With r²SCAN, we obtain for Ba4GaNb3O12 (space group Im-3m) a B0 of 175 GPa.
Calculations on Tl2AgVBr6 (space group P-1) with r2SCAN+U+rVV10 yield an energy offset ΔE to the next same-spin valence band of 0.00 eV.
With r²SCAN, we obtain for 99Ru Mössbauer spectroscopy of Hf6Ru5Rh (space group #71) a ⟨δ⟩ relative to Ru metal of -0.10 mm/s.
Calculations on Ag3Br5 (space group #2) with r2SCAN+rVV10 yield a theoretical min. direct gap of 0.93 eV.
With r2SCAN+U, we obtain for CrPaOsO6 (space group #163) an average Bader volume of Cr of 7.8 Å^3, an average Bader volume of Pa of 15.5 Å^3, an average Bader volume of Os of 12.1 Å^3 and an average Bader volume of O of 11.5 Å^3.
With r²SCAN, we obtain for La2Ni3AgSn4 (space group P-4m2) a free-carrier plasma frequency of 4.39 eV, a root-mean-square Fermi velocity of 5.69 ×10⁵ m/s, a λ × ρ0 of 15.0 ×10⁻¹⁶ Ω m², a lowest plasma frequency ωp of 3.79 eV, a maximum plasma frequency of 4.65 eV and a figure of merit ρλ along the optimal transport axis of 13.1 ×10⁻¹⁶ Ω m².
Calculations on YbFeO4 (space group #141) with r2SCAN+U yield a theoretical band gap Eg of 0.00 eV.
Calculations on CsMn2P2 (space group #139) with r²SCAN yield an average Cs Bader charge of 0.76 e, an average Mn Bader charge of 0.88 e and an average P Bader charge of -1.26 e.